{"compound": "adsorbate-free Cu(111)", "system": "C atom (in C5O5W; bonded to O and W; one of 3 alike) of the adsorbed product of the step W(CO)6 → W(CO)5* + CO*, adsorption density 1.14 nm⁻²", "method": "r²SCAN ΔSCF on r²SCAN+rVV10 geometries", "remark": "its lab check passed, but had no case like this; the product may have lower forms", "BE(C 1s) relative to the Fermi edge with single-line experimental calibration [eV]": 286.01}
{"compound": "pristine AlN(10-10)", "system": "C atom (bonded to 2 F and 2 C; one of 4 alike) of intact adsorbed octafluorocyclobutane, adsorption density 1.08 nm⁻²", "method": "PBEsol ΔSCF on r²SCAN+rVV10 geometries", "remark": "its lab check passed, but had no case like this; less sure, as electrons probably drifted into a level that the hole pulls down", "E_B(C 1s) (adsorbate-free surface E_vac = 0, calibrated to one experimental line) [eV]": 296.17}
{"compound": "hydroxylated α-Al2O3(0001), with 15.3 bridging OH per nm²", "system": "C atom (bonded to 3 H and N; one of 6 alike) of intact adsorbed In(NMe2)3, coverage 0.73 per nm²", "method": "r²SCAN ΔSCF on r²SCAN+rVV10 geometries", "remark": "its lab check passed, but had no case like this", "E_B(C 1s) (adsorbate-free surface E_vac = 0, calibrated to one experimental line) [eV]": 289.96}
{"compound": "fluorinated monoclinic HfO2(-111) surface (18.3 F/nm²)", "system": "C atom (bonded to 3 H and C; 1.9 Å above the adsorbate-free surface's top heavy atom) of intact adsorbed ZnEt2, adsorption density 0.76 nm⁻²", "method": "PBEsol ΔSCF on r²SCAN+rVV10 geometries", "remark": "its lab check passed, but had no case like this; the surface is metastable, as it has a lower form; a bond of the surface opens", "E_B(C 1s) (adsorbate-free surface E_vac = 0, calibrated to one experimental line) [eV]": 289.85}
{"compound": "chlorinated rutile TiO2(110), with 2.6 terminal Cl and 2.6 bridging Cl per nm²", "system": "C atom (bonded to 2 H, O and C) of intact adsorbed EtOH, adsorption density 0.87 nm⁻²", "method": "HSE06 ΔSCF on r²SCAN+rVV10 geometries", "remark": "its lab check passed, but had no case like this", "E_B(C 1s) (adsorbate-free surface E_vac = 0, calibrated to one experimental line) [eV]": 292.67}
{"compound": "OH-terminated α-cristobalite SiO2(101) bearing 4.9 single Si–OH groups per square nanometer", "system": "C atom (in C12H14O3Y; bonded to H, O and 2 C) of the adsorbed product of the step O-Y(MeCp)2* + O3 → O-Y(MeCp)(MeCpO3)* (earlier: Y(MeCp)3 binds at O-H and loses MeCp as MeCpH), adsorption density 0.61 nm⁻²", "method": "PBEsol ΔSCF on r²SCAN+rVV10 geometries", "remark": "its lab check passed, but had no case like this; the product may have lower forms", "E_B(C 1s) (adsorbate-free surface E_vac = 0, calibrated to one experimental line) [eV]": 291.66}
{"compound": "O-precovered Ru(0001) (0.25 ML, hcp sites, 2×2)", "system": "C atom (bonded to 3 H and Si; one of 3 alike) of intact adsorbed SiMe3(OH), adsorption density 0.99 nm⁻²", "method": "RPBE ΔSCF on r²SCAN+rVV10 geometries", "remark": "its lab check passed, but had no case like this; the hole is probably overscreened in this small cell", "BE(C 1s) relative to the Fermi edge with single-line experimental calibration [eV]": 284.13}
{"compound": "bare wurtzite ZnO(10-10)", "system": "C atom (in C9H21O3Ti; bonded to H, O and 2 C; C-O 1.44 Å, C-C 1.51 to 1.52 Å; one of 2 alike) of the adsorbed product of the step Ti(OiPr)4 → Ti(OiPr)3* + OiPr*, coverage 0.75 per nm²", "method": "PBEsol ΔSCF on r²SCAN+rVV10 geometries", "remark": "its lab check passed, but had no case like this; the product may have lower forms", "E_B(C 1s) (adsorbate-free surface E_vac = 0, calibrated to one experimental line) [eV]": 291.37}
{"compound": "(111)-oriented TiN with one NH on every N site of the next growth layer", "system": "C atom (in C2H5Zn; bonded to 3 H and C) of the adsorbed product of the step N-H* + ZnEt2 → N-ZnEt* + C2H6, adsorption density 1.08 nm⁻²", "method": "r²SCAN ΔSCF on r²SCAN+rVV10 geometries", "remark": "its lab check passed, but had no case like this; an idealized termination; the product may have lower forms; the hole is probably overscreened in this small cell", "BE(C 1s) relative to the Fermi edge with single-line experimental calibration [eV]": 285.87}
{"compound": "hydroxylated MgO(111) surface with 13.1 bridging OH groups per nm²", "system": "C atom (bonded to 3 H and Ga; one of 3 alike) of intact adsorbed GaMe3, adsorption density 1.09 nm⁻²", "method": "r²SCAN ΔSCF on r²SCAN+rVV10 geometries", "remark": "its lab check passed, but had no case like this", "E_B(C 1s) (adsorbate-free surface E_vac = 0, calibrated to one experimental line) [eV]": 286.85}
{"compound": "clean Ge(100)-p(2×2) surface with asymmetric dimers", "system": "C atom (bonded to 3 H and Al; one of 2 alike) of intact adsorbed AlMe3, adsorption density 0.78 nm⁻²", "method": "PBEsol ΔSCF on r²SCAN+rVV10 geometries", "remark": "its lab check passed, but had no case like this; at best metastable, as a reacted form is lower", "E_B(C 1s) (adsorbate-free surface E_vac = 0, calibrated to one experimental line) [eV]": 288.29}
{"compound": "bare diamond(100), with symmetric dimers (2×1)", "system": "C atom (in CH3; bonded to 3 H, and to C of the surface) of reacted SiMe3(NMe2) (split into C4H12NSi (on C) and CH3 (on C)), coverage 0.99 per nm²", "method": "r²SCAN ΔSCF on r²SCAN+rVV10 geometries", "remark": "its lab check passed, but had no case like this; other products may be lower", "E_B(C 1s) (adsorbate-free surface E_vac = 0, calibrated to one experimental line) [eV]": 289.84, "XPS chemical shift of C 1s from the substrate component [eV]": -1.11, "C 1s XPS shift due to initial-state effects, measured from the substrate's own peak [eV]": -1.83, "final-state term of ΔE_B(C 1s) relative to the substrate peak [eV]": 0.72}